According to r2SCAN, Mg2Ni7 [C2/m] has an E_form of -0.1 eV/atom.

At the r2SCAN+rVV10 level, the (101) surface of defect chalcopyrite CdGa2Te4 [I-4] (remark: may be polar) shows a surface energy γ of 0.5 J m-2.

According to r2SCAN, YHf2N3 [P-3m1] has a ρ_calc of 10.90 g cm⁻³, a ΔE vs. competing phases of 16 meV atom⁻¹ and a N(EF) of 0.25 per eV per atom.

According to r2SCAN+rVV10, Bi2SbTe3 [P-3m1] has a cell volume per atom of 34 Å^3/atom.